Task: estimate the DFT (PBEsol) result for the (11-20) surface of Pb2SnSSe2 (space group P-3m1) (4.2 Å film).
Answer: surface energy 0.3 J/m2

Q: What does r2SCAN+SOC give for the (100) facet of orthorhombic HfCa2O4 (space group Pbam, No. 55) (5.7 Å film)?
A: The surface energy is 1.6 J/m2.

Q: What does DFT (r2SCAN) give for the (10-10) facet of trigonal MoVP2 (space group P-3m1, No. 164) (8.1 Å film)?
A: The surface energy is 1.8 J/m2.

Q: What does DFT (r2SCAN) give for the (010) facet of monoclinic Ba2GeNAs (space group P21/m, No. 11) (10.4 Å film)?
A: The surface energy is 0.4 J/m2.

Task: estimate the r2SCAN+SOC result for the (100) facet of phi-In2Ag (13.6 Å film) (remark: doubtful: it includes the strain energy of another functional's geometry).
Answer: surface energy 0.7 J/m2

Task: estimate the MACE-MPA-0+D3(BJ) (machine-learned potential) result for the (100) facet of tetragonal CdAg2SiTe4 (space group I-42m, No. 121) (12.5 Å film).
Answer: surface energy 0.6 J/m2

Q: What does r2SCAN+SOC give for the (101) facet of tetragonal Bi4PdRh (space group P4/mmm, No. 123) (15.4 Å film) (remark: doubtful: it includes the strain energy of another functional's geometry)?
A: The surface energy is 0.5 J/m2.

Q: What does BEEF-vdW give for the (001) facet of monoclinic Ni2Pt2CoMn (space group P2/m, No. 10) (6.3 Å film) (remark: doubtful: it includes the strain energy of another functional's geometry)?
A: The surface energy is 1.3 J/m2.